Calculated properties

Bi1 Te1 Zr3 (P2₁/m), (001)-oriented surface
functional: r2SCAN+rVV10
surface formation energy: 0.88 J/m^2

Sm4Cu5P7 (I-42m), (114) surface
functional: r2SCAN+rVV10
surface formation energy: 1.17 J/m^2

Cu1 Nb4 Si1 (P4/mcc), (310)-oriented surface
functional: r²SCAN
surface formation energy: 2.60 J/m^2

B2 LuZn (Pm-3m), (100)-oriented surface
functional: r²SCAN
surface formation energy: 1.55 J/m^2

CuGeAsTe (Pca21), (100) surface
functional: r²SCAN
surface formation energy: 0.40 J/m^2

Os1 Re1 V2 (Fm-3m), (331)-oriented surface
functional: r²SCAN
surface formation energy: 3.44 J/m^2

Hg1 Mg2 Se3 (Cc), (13-3)-oriented surface
functional: r2SCAN+rVV10
surface formation energy: 0.52 J/m^2

Ga1 V7 (I4/mmm), (114)-oriented surface
functional: r²SCAN
surface formation energy: 2.51 J/m^2

Al1 Mn3 (Fm-3m), (100)-oriented surface
functional: r²SCAN
surface formation energy: 1.73 J/m^2

LiRhIn2 (Fm-3m), (210) surface
functional: GGA-PBEsol
surface formation energy: 1.20 J/m^2

O4 Pd2 Y1 (I4₁/a), (101)-oriented surface
functional: r²SCAN
surface formation energy: 1.62 J/m^2

perovskite LaVO₃ (Pnma), (111)-oriented surface
functional: r2SCAN+U+rVV10
surface formation energy: 1.53 J/m^2

As1 Cr1 Ti1 (P-62m), (20-21)-oriented surface
functional: r²SCAN
surface formation energy: 1.45 J/m^2

α-PtO₂ (P6₃mc), (0001)-oriented surface
functional: r2SCAN+rVV10
surface formation energy: 0.26 J/m^2

Ni2 Sb1 Zn1 (Fm-3m), (331)-oriented surface, ISPIN = 1
functional: r²SCAN
surface formation energy: 0.86 J/m^2

Ge2 In1 Sb1 (I-42d), (001)-oriented surface
functional: GGA-PBEsol
surface formation energy: 0.53 J/m^2

O16 Rh1 Zn15 (Cm), (001)-oriented surface
functional: r²SCAN
surface formation energy: 1.05 J/m^2

Ag2 Hg1 Se2 Si1 Te2 (C2), (100)-oriented surface
functional: r2SCAN+rVV10
surface formation energy: 0.33 J/m^2

Li2 S4 Si1 Sn1 (I-42m), (100)-oriented surface
functional: r2SCAN+rVV10
surface formation energy: 0.55 J/m^2

Sb1 Sn4 Te3 (I4/mmm), (105)-oriented surface
functional: r2SCAN+rVV10
surface formation energy: 0.41 J/m^2

Cu2 In1 S1 Se2 (Cc), (101)-oriented surface
functional: r²SCAN
surface formation energy: 0.48 J/m^2

Ag1 Hg2 In1 S4 (Cm), (20-1)-oriented surface
functional: r2SCAN+rVV10
surface formation energy: 0.37 J/m^2

Ge3Si (P-4m2), (211) surface
functional: r2SCAN+rVV10
remark: may be polar
surface formation energy: 1.37 J/m^2

Bi12 Cu1 In3 O28 (C2), (30-1)-oriented surface
functional: r²SCAN
surface formation energy: 0.66 J/m^2

Fe2BeSi (I4/mmm), (310) surface
functional: r²SCAN
surface formation energy: 2.31 J/m^2

Ag3 Al5 (Cm), (100)-oriented surface
functional: r2SCAN+rVV10
surface formation energy: 1.11 J/m^2

Ru1 Si24 Ta11 (C2), (20-1)-oriented surface
functional: r²SCAN
surface formation energy: 2.13 J/m^2

Ag4 O4 Si1 (P4₂/n), (111)-oriented surface
functional: r²SCAN
surface formation energy: 0.59 J/m^2

CuMg2InS4 (I-42m), (110) surface
functional: r²SCAN
surface formation energy: 0.61 J/m^2

spinel Y₂CdSe₄ (Fd-3m), (100)-oriented surface
functional: r²SCAN
surface formation energy: 0.57 J/m^2

B1 Cu1 Hg2 Se4 (I-4), (103)-oriented surface
functional: r²SCAN
surface formation energy: 0.32 J/m^2

Zr2ZnGa3 (Cm), (31-2) surface
functional: r²SCAN
surface formation energy: 1.62 J/m^2